Task: estimate the r²SCAN result for ZrGeSi (space group Cmcm).
Answer: mean atomic volume 17.5 A^3/atom

Q: What does TASK give for Ag<sub>2</sub>MgSiSeS<sub>3</sub> (space group No. 8)?
A: The computed min. direct gap minus E<sub>g</sub> (TASK mGGA) is 0.09 eV.